First-principles data

Formula; Symmetry; Case; Functional; Remark; A_iso(²⁹Si) [MHz]; Silicon-29 dipolar hyperfine coupling constant (A∥ − A_iso)/2 [MHz]
diamond cubic Si; Fd-3m; B on Si's site next to S on Si's site, charge 0, spin 1/2, about C3v symmetry, nucleus: Si with 4 Si at 2.35 to 2.36 Å, 5.58 Å from the atom with the most spin, mean of 3 alike; PBEsol on HSE06 geometries; "probably depends on the cell's size; the isotropic part lacks core polarization"; -21.6; -0.70